Be on Ga's site at the threading screw (c-type) dislocation in GaN in P63mc (Burgers vector [0001], line along [0001], lowest core structure found, one defect per 10.4 Å of line) was studied in r2SCAN meta-GGA, where its shortest bond length of Be at the dislocation core in the +1 charge state equals 1.56 angstrom, its Löwdin atomic charge of Be at the dislocation core (defect charge state +1) equals 1.57 e, its distance r from the core center, most stable site, charge state +1 equals 1.3 angstrom and its excess Voronoi volume, in the undecorated dislocation core, of the lowest-energy site for defect charge +1 equals 9.0 %.